1. PrP3O9·3H2O (P-6): HSE06 (remark: 4f levels left out) calculated bandgap 7.4 eV
2. F4NaNp (I41/amd): HSE06 calculated bandgap 3.5 eV
3. Au2InLaSi (P4/nmm): HSE06 calculated bandgap 0.0 eV
4. GdH9Re (P63/mmc): HSE06 calculated bandgap 0.6 eV
5. Fe3MoO12Sr4 (Im-3m): HSE06 calculated bandgap 1.3 eV
6. Tl2CdF8 (C2/m): HSE06 calculated bandgap 3.6 eV
7. Rh2SrZn3 (Cmcm): r2SCAN calculated bandgap 0.0 eV
8. Rb2UF6 (Immm): r2SCAN+U calculated bandgap 2.0 eV